Calculated properties

Compound; Symmetry; Case; Theory; Remark; Result
ScTi15S32; R-3m, #166; -; r2SCANh; -; mean atomic volume 19.8 Å^3/atom
MgHg4Te5; Cmc21, #36; -; r2SCAN+rVV10; -; bulk modulus K 42 GPa
Bi2O2(SO4); C2/c, #15; (1 1 1) surface; r²SCAN; -; γ_surf 0.46 J/m^2
CsBiF6 (cesium hexafluorobismuthate); R-3, #148; -; an optimally tuned hybrid (PBE-based); -; "tuned short-range Fock exchange fraction α 36.7 %; second central moment of the Wannier function used in the tuning procedure 1.58 Å²"
SmVO4; I41/amd; -; r²SCAN; -; "modulus of rigidity (G) 47 GPa; Young's modulus 127 GPa"
TiCoNi2; Amm2; -; r²SCAN; -; mean energy for a set of vacant lattice sites 1.92 eV
MgAl2GeN4 (1 0 2); I-42m, #121; -; r2SCAN+rVV10; -; ionization energy 5.17 eV
Zr2ZnGa2; P4/mbm; -; r²SCAN; -; bulk modulus K 118 GPa
Mn4Fe3In2 (0 1 1); P-1, #2; -; r²SCAN; -; γ_surf 1.37 J/m^2
NaPr2NbO6; P21/c, #14; -; r²SCAN; 4f levels left out; theoretical band gap E_g 4.04 eV
Sc2Pt5Ga; Cmmm, #65; -; r²SCAN; -; theoretical band gap E_g 0.00 eV
YBi15O24; Pm, #6; -; r2SCAN, without spin-orbit coupling, over all directions; -; conduction-band effective mass 0.37 m_0